First-principles data

When Mn4Al4SiGe3 (I4mm) is calculated with PBEsol, the formation energy referenced to the P4/nmm phases of MnAlGe and MnAlSi is 1.066 meV atom⁻¹, the Poisson's ratio (Voigt–Reuss–Hill average) is 0.293, the longitudinal sound velocity vl (polycrystalline) is 6.439 km/s, the transverse acoustic velocity vT in polycrystalline form is 3.485 km/s and the θD from the mean sound velocity is 478.4 K.